silicon (Fd-3m), Al_Si at the 60° perfect dislocation, Burgers vector 1/2⟨110⟩, line along ⟨110⟩, glide plane (111), core structure: glide set, with a 5/7 ring and its core atoms paired along the line, one defect per 15.4 Å of line by dielectric-dependent r²SCAN hybrid on r²SCAN geometries (remark: the same calculation in r2SCAN missed its lab check) -> binding energy to the dislocation (positive if they attract, charge -1) 0.82 eV